r2SCAN gives the complex formed by Al replacing Hf and Zr replacing Hf (Al_Hf–Zr_Hf) in m-hafnium oxide (defect charge of -1) (remark: such values missed their lab check) a defect-induced change in the 1s binding energy of one oxygen atom 0.7 Å from the center of the defect (initial-state model, relative to the perfect crystal) of -0.39 eV, a defect-induced change in the 1s binding energy of one oxygen atom 2.2 Å from the center of the defect (initial-state model, relative to the perfect crystal) of -0.41 eV, an initial-state ΔEB(O 1s), defective minus perfect crystal, for a single atom 2.4 Å from the defect centre (lower signed value of 2 site types there) of -0.45 eV, an O 1s BE shift vs. defect-free bulk in the initial-state approximation (single atom 2.4 Å from the defect centre, higher-valued of 2 environments at this distance) of -0.14 eV, a defect-induced change in the 1s binding energy of one oxygen atom 2.9 Å from the center of the defect (initial-state model, relative to the perfect crystal) of -0.11 eV and an average change in oxygen 1s binding energy from its perfect-crystal value for 2 atoms 3.0 Å from the defect center (initial-state approximation) of -0.14 eV.